First-principles data

Calculations on complex of one oxygen vacancy and 2 fluorine atoms near the m-HfO2(001)/a-SiO2 interface (within monoclinic HfO2, 0.7 Å away from interface no. 1) with TASK (remark: one site in one model; a metastable level in HSE06; the same calculation in HSE06 missed its lab check) yield a height of the +1/0 charge-state transition level above the valence band maximum of monoclinic HfO2 of 0.23 eV.